DFT results

[r²SCAN+rVV10] Pt4GeSi3 in Pm: density of states within about 0.2 eV of the Fermi level = 0.223 states/eV per atom
[DFT-PBEsol] VWGe₂Si₂ in Amm2: density of states within about 0.2 eV of the Fermi level = 0.344 states/eV per atom
[PET-MAD-S 1.6 (machine-learned potential)] CoNiAl2 in Pmm2, +0.5% uniaxial strain along [001]: volume = 12 Å³/atom
[HSEsol] ScYO3 in R3c: computed smallest direct gap = 6.221 eV